Simulation summary

We ran DFT-PBEsol on the As(Se) defect in Sn₂CdSeTe₂ (space group P3m1) (1 of 4 replaced) (remark: doubtful) and found that its electronic DOS in a window of about ±0.4 eV centered on the Fermi energy is 0.277 states/eV per atom. When body-centered cubic molybdenum is calculated with DFT-PBE, the electronic DOS in a window of about ±0.4 eV centered on the Fermi energy is 0.660 states/eV per atom. When the V(Li)× defect (site 2 of 2) in Sm-type metallic lithium (calculated in a cell of 48 atoms) is calculated with DFT (LDA), the electronic DOS in a window of about ±0.4 eV centered on the Fermi energy is 0.473 states/eV per atom. When the Pd(Ni) defect in CoNiAl₂ (space group P2/m) (1 of 8 replaced) is calculated with optB88-vdW, the electronic DOS in a window of about ±0.4 eV centered on the Fermi energy is 0.731 states/eV per atom, the DOS spin polarization near EF is -24.75 %, the total spin magnetic moment of the cell is 4.686 μB and the maximum site-projected spin moment is 0.536 μB. We ran DFT-PBE on Sn₂Si₃Ge₅ (space group Cm) and found that its electronic DOS in a window of about ±0.4 eV centered on the Fermi energy is 0.074 states/eV per atom. When SrMgInAg (space group I4/mmm) is calculated with DFT-r2SCAN, the electronic DOS in a window of about ±0.4 eV centered on the Fermi energy is 0.447 states/eV per atom. We ran DFT-PBEsol on cubic Laves phase HfW₂ and found that its electronic DOS in a window of about ±0.4 eV centered on the Fermi energy is 0.454 states/eV per atom. When a neutral Ta vacancy in TaNb3C4 (space group Pm-3m) (32-atom cell) is calculated with DFT-r2SCAN, the electronic DOS in a window of about ±0.4 eV centered on the Fermi energy is 0.320 states/eV per atom. We ran DFT-r2SCAN on TiNbAlC (space group P-3m1) and found that its electronic DOS in a window of about ±0.4 eV centered on the Fermi energy is 0.324 states/eV per atom. When the Oᵢ× defect in tungsten monoboride (space group C2/c) (calculated in a cell of 32 atoms) is calculated with vdW-DF-C09, the electronic DOS in a window of about ±0.4 eV centered on the Fermi energy is 0.302 states/eV per atom. When the Si(Ge) defect (3-fold site) in Cr₃Ge₂ (space group P6̄m2) (1 of 12 replaced) is calculated with DFT-PBEsol, the electronic DOS in a window of about ±0.4 eV centered on the Fermi energy is 0.783 states/eV per atom. When Si₂CGe (space group P4̄m2) is calculated with DFT-PBE, the electronic DOS in a window of about ±0.4 eV centered on the Fermi energy is 0.182 states/eV per atom. We ran revTPSS on Zr3TiRe8 (space group P3m1) and found that its electronic DOS in a window of about ±0.4 eV centered on the Fermi energy is 0.981 states/eV per atom. We ran DFT-r2SCAN on Hf₃O (space group R3̄c) and found that its electronic DOS in a window of about ±0.4 eV centered on the Fermi energy is 0.387 states/eV per atom. We ran DFT (LDA) on the N(O) defect (next to 3 Ta) in Na₂ZnTaO₄ (space group P6̄m2) (25% N-doped) and found that its electronic DOS in a window of about ±0.4 eV centered on the Fermi energy is 0.079 states/eV per atom. When Sb substituting for Ge in W2GeSi3 (space group P2/m) (1 in 4) is calculated with DFT-r2SCAN, the electronic DOS in a window of about ±0.4 eV centered on the Fermi energy is 0.167 states/eV per atom. We ran GFN1-xTB (tight binding) on the V(Ge)× defect in Ge₂SiC (space group P4̄m2) (calculated in a cell of 32 atoms) and found that its electronic DOS in a window of about ±0.4 eV centered on the Fermi energy is 0.240 states/eV per atom. We ran DFT-r2SCAN on HfZrSi₂ (space group Pmc2₁) and found that its electronic DOS in a window of about ±0.4 eV centered on the Fermi energy is 0.266 states/eV per atom. We ran DFT-r2SCAN on Se substituting for Sb (next to 1 Al and 3 Ga) in Ga2AlPSb2 (space group P3m1) (1 in 8) and found that its electronic DOS in a window of about ±0.4 eV centered on the Fermi energy is 0.170 states/eV per atom. When RhCuAl4 (space group I422) is calculated with DFT-PBEsol, the electronic DOS in a window of about ±0.4 eV centered on the Fermi energy is 0.405 states/eV per atom. When the V(Ti)× defect (next to 6 S) in Ti₂S₃Se (space group P3m1) (calculated in a cell of 24 atoms) is calculated with r2SCAN+rVV10 (remark: doubtful: the average over energy may be far from the value at the Fermi level itself, and can even change the other way), the electronic DOS in a window of about ±0.4 eV centered on the Fermi energy is 0.392 states/eV per atom. We ran DFT-PBEsol on the Si(Al) defect (4-fold site) in RuCuAl₄ (space group R3̄m) (1 of 16 replaced) and found that its electronic DOS in a window of about ±0.4 eV centered on the Fermi energy is 0.358 states/eV per atom. When the V(Si)× defect (next to 3 Ge and 1 Si) in Si₄Ge₃Sn (space group P3m1) (calculated in a cell of 32 atoms) is calculated with DFT-PBEsol, the electronic DOS in a window of about ±0.4 eV centered on the Fermi energy is 0.169 states/eV per atom. When Mn substituting for Ta in Ta2NbC3 (space group Immm) (10% Mn) is calculated with DFT-PBE, the electronic DOS in a window of about ±0.4 eV centered on the Fermi energy is 0.368 states/eV per atom, the DOS spin polarization near EF is 2.57 %, the total spin magnetic moment of the cell is 2.788 μB and the maximum site-projected spin moment is 2.680 μB. When the In(Pt) defect (site 3 of 3) in Pt₃Se₄Te₂ (space group P3m1) (1 of 12 replaced) is calculated with rev-vdW-DF2, the electronic DOS in a window of about ±0.4 eV centered on the Fermi energy is 0.298 states/eV per atom. We ran DFT-PBE on the Sb(Sn) defect (site 2 of 2) in SnGe₄ (space group Cm) (1 of 6 replaced) and found that its electronic DOS in a window of about ±0.4 eV centered on the Fermi energy is 0.138 states/eV per atom. We ran DFT-PBEsol on the Sn(Sb) defect in CuPt-ordered Ga₂AsSb (25% Sn-doped) and found that its electronic DOS in a window of about ±0.4 eV centered on the Fermi energy is 0.161 states/eV per atom. We ran optB88-vdW on the V(Te)× defect (site 4 of 4) in Mo₃ReTe₈ (space group Pmm2) (calculated in a cell of 24 atoms) and found that its electronic DOS in a window of about ±0.4 eV centered on the Fermi energy is 0.395 states/eV per atom. When HfVTi₂Si₈ (space group Cm) is calculated with DFT-PBE, the electronic DOS in a window of about ±0.4 eV centered on the Fermi energy is 0.385 states/eV per atom. When beta-LiAl (space group Fd-3m) is calculated with DFT-PBEsol, the electronic DOS in a window of about ±0.4 eV centered on the Fermi energy is 0.183 states/eV per atom. We ran DFT-PBE on Ti substituting for Ta in Ta2V3Mn (space group R-3m) (25% Ti) and found that its electronic DOS in a window of about ±0.4 eV centered on the Fermi energy is 0.647 states/eV per atom. When the Al(Ge) defect in TiGeSi (space group F222) (1 of 12 replaced) is calculated with DFT-PBE, the electronic DOS in a window of about ±0.4 eV centered on the Fermi energy is 0.400 states/eV per atom.